DFT results

Cs4Se2TeS3 (space group Cc, No. 9), P1 order with 62% unlike pairs by AM05 (remark: doubtful: it includes the strain energy of another functional's geometry) → enthalpy of formation -0.93 eV atom⁻¹
Au2InAlSSe3 (space group P1, No. 1) by SCAN (remark: doubtful: it includes the strain energy of another functional's geometry) → enthalpy of formation -0.55 eV atom⁻¹
C2H7N3O2 (space group P-1, No. 2) by vdW-DF2 (remark: doubtful: it includes the strain energy of another functional's geometry) → enthalpy of formation -0.17 eV atom⁻¹
Ti2HfMoC4 (space group C2/m, No. 12) by rMS-RPBEl (remark: doubtful: it includes the strain energy of another functional's geometry) → enthalpy of formation -0.69 eV atom⁻¹
CrFe2Pt (space group I-4m2, No. 119) by LDA (remark: doubtful) → enthalpy of formation -0.10 eV atom⁻¹
Co3Cu5 (space group P4mm, No. 99) by rev-vdW-DF2 (remark: doubtful: it includes the strain energy of another functional's geometry) → enthalpy of formation 0.11 eV atom⁻¹
CsNa2SbSe4 (space group I-42m, No. 121) by mBEEF → enthalpy of formation -0.93 eV atom⁻¹
La9Rh2Sn3 (space group P-3m1, No. 164) by GGA-PBEsol → enthalpy of formation -0.51 eV atom⁻¹